* amorphous HfO2 bearing 6.7 OH groups per square nanometer, N atom (bonded to 2 C and Hf, and to Hf of the surface) of intact adsorbed Hf(NMe2)4, coverage 0.84 per nm²: r²SCAN ΔSCF on r²SCAN+rVV10 geometries (remark: not checked against measurements; one small patch, and a learned potential made the glass; at best metastable, as a reacted form is lower; a bond of the surface opens) N 1s binding energy shift relative to N bonded to 2 C and one Hf in gas-phase TDMAH -0.09 eV, N 1s core-level shift in the initial-state approximation, referenced to N bonded to 2 C and Hf in gas-phase Hf[N(CH3)2]4 0.79 eV, electronic relaxation contribution to the nitrogen 1s core-electron binding energy shift relative to N bound to 2 C and Hf in gas-phase Hf[N(CH3)2]4 -0.88 eV
* bare RuAl(110), C atom (in C4F3; bonded to F and 2 C, and to Ru of the surface) of reacted hexafluorobutadiene (split into 3 × F (on Al and Ru) and C4F3 (on Al and Ru)), coverage 1.00 per nm²: PBEsol ΔSCF on r²SCAN+rVV10 geometries (remark: its lab check passed, but had no case like this; other products may be lower) C 1s core-level binding energy (CLBE, Fermi-level reference, aligned to one measured peak) 286.44 eV
* Si dangling bond back-bonded to three Si atoms near the Al2O3/Si(001) interface, 0.9 Å into the Si from interface 1, the upper (001) face of Si against Al2O3: TASK (remark: one site in one model; one charge is only metastable; the same calculation in HSE06 failed its lab check) +1/0 trap level above the silicon valence band edge -0.16 eV
* gaseous ZnH(OEt), name: ethoxohydridozinc: ωB97X-D3(BJ) ZPE correction 2.084 eV
* gaseous Si(OH)(OEt)2, name: diethoxo(hydroxo)silicon: binary-encounter-Bethe (BEB) theory on Hartree-Fock orbitals with an ωB97M-V threshold (remark: not checked against measurements) electron collisional ionisation rate coefficient in a Maxwellian plasma with kT_e = 2 eV 4.3e-16 m³/s, electron collisional ionisation rate coefficient in a Maxwellian plasma with kT_e = 3 eV 2.9e-15 m³/s, electron collisional ionisation rate coefficient in a Maxwellian plasma with kT_e = 5 eV 1.9e-14 m³/s, electron collisional ionisation rate coefficient in a Maxwellian plasma with kT_e = 10 eV 1.1e-13 m³/s
* transition state for the gas-phase protolysis reaction MoO2Br2 + N2H4 → MoO2(NH2NH)Br + HBr, singlet path, step 1 of 2: ωB97X-D3(BJ) r(Mo–Br) of the scissile bond 3.89 Å, bond order (Mayer) of the Mo–Br bond broken on going from reactants to products 0.06, r(H–N) of the scissile bond 1.08 Å, bond order (Mayer) of the H–N bond broken on going from reactants to products 0.77, separation of the molybdenum and nitrogen atoms between which the reaction forms a bond 2.11 Å, Mo-N Mayer bond order (bond formed by the reaction) 1.10
* Ge-Sn bond breaking by HF2⁻(aq) in GeSn modeled as a GeF3-SnH3 cluster, 3 further explicit waters, etchant at 1 mol/L, associative path: ωB97M-V/SMD//B3LYP-D4 (remark: this method missed its lab check; B3LYP-D4 and ωB97M-V disagree, so the saddle may be misplaced) contribution of the gas-phase electronic energy to Δ‡G at T = 25 °C -68.7 kJ/mol, continuum solvation contribution to the Gibbs energy of activation at 25 °C 128.0 kJ/mol, zero-point energy contribution to the Gibbs free energy of activation at 25 °C -0.6 kJ/mol, thermal enthalpy contribution to the Gibbs free energy of activation at 25 °C -0.9 kJ/mol, entropy term (-TΔS) of the free energy barrier at 25 °C 57.3 kJ/mol
* an O vacancy with 2 N in place of 2 O beside it near the interface of amorphous HfO2 on amorphous In2O3, 1.3 Å into the amorphous In2O3 from interface 1: TASK (remark: one site in one model; one charge is only metastable; the glass itself may hold the carrier; a nearby site is lower; a lower state of another sort isn't counted; the same calculation in HSE06 missed its lab check) thermodynamic transition level ε(+3/+2) relative to the valence band maximum of amorphous In2O3 -0.55 eV
* amorphous HfO2 on amorphous InGaZn4O7, O atom (bonded to 1 H at 0.97 Å, 2 Zn at 2.10 to 2.12 Å and 1 Hf at 2.25 Å; bonded to the added H; 1.3 Å into the amorphous InGaZn4O7 from the interface) at an O vacancy with added 2 H (charge +4; 1.2 Å into the amorphous InGaZn4O7 from the interface) in a stack: HSE06 ΔSCF (remark: atoms' shifts narrowly missed their lab check; one small model of the interface; includes a wider rearrangement of the stack; the passivant doesn't stay bonded at the defect) O 1s chemical shift from the average binding energy in the bulk-like region of the amorphous InGaZn4O7 in the absence of the defect 2.89 eV
* gaseous HfCpF3, name: (cyclopentadienyl)trifluorohafnium: binary-encounter-Bethe (BEB) theory on Hartree-Fock orbitals with an ωB97M-V threshold (remark: not checked against measurements; Hartree-Fock's electronic state may differ from DFT's) peak electron-impact TICS 15.5 Å², energy of the electron-impact ionisation cross-section maximum 92 eV
* silicon-doped tetragonal-phase HfO2 (P42/nmc), doping level 3.12% of cation sites, stress-free, one quasi-random Hf31SiO64 cell: DFT-PBEsol (remark: the same calculation in r2SCAN+rVV10 missed its lab check; the cell is held, and may deform if free; functionals disagree widely) one third of the trace of the static dielectric tensor at fixed strain 69.6, smallest principal component of the clamped static dielectric tensor 19.5, intermediate principal static κ at fixed strain 92.8, largest principal low-frequency dielectric constant, clamped (fixed strain) 96.5
* Si, Sc_Si defect, net spin 0 μB at charge +1 and 1 μB at charge 0, in a metastable form at charge 0: DFT-r2SCAN (remark: it has rearranged away from the named sites; such values missed their lab check) luminescence band width at 0 K for capture of an electron by the defect with charge +1 0.07 eV
* monoclinic AlCu (C2/m, #12), randomly located copper vacancy defects (V_Cu), 3.0 per 100 lattice sites, or 6% of the Cu sites: DFT-PBEsol typical Cu–Cu nearest-neighbor distance 2.53 Å, typical dNN(Cu→Al) 2.47 Å, typical Al–Al nearest-neighbor distance 2.84 Å
* bare CoSi2(111), ending in a Si-Co-Si trilayer, B atom (in B2H5; bonded to 4 H and B) of reacted B2H6 (split into B2H5 (on Co and Si) and H (on Co)), coverage 0.91 per nm²: r²SCAN+rVV10 (remark: other products may be lower) shortest B–H bond length 1.19 Å, longest B–H bond length 1.33 Å, d(B–B) 1.74 Å, z − z(top heavy atom of the adsorbate-free surface) 3.2 Å
* dissociative ionization of gaseous RhOBr2 into RhBr2 + O⁺ + 2 e⁻ by electron impact: PBE0-D3(BJ)//ωB97X-D3(BJ) (remark: not checked against measurements) thermochemical threshold at 0 K 17.30 eV
* SiH3N(CH3)2 adsorbed on Si-terminated NiSi2(111): rev-vdW-DF2 ΔZPVE on adsorption 0.06 eV, Bader charge on the adsorbate (net) -0.05 e, ΔΦ (after minus before adsorption) at one adsorbate per 1.15 nm² -1.08 eV, harmonic ν_max of the adsorbate 3028 cm⁻¹